Simulation summary

r2SCAN+SOC gives MgZrRh(0 0 1) [Pnma, No. 62] (thickness t = 12.2 Å) a density of states within about 0.2 eV of the Fermi level of 0.674 states/eV per atom.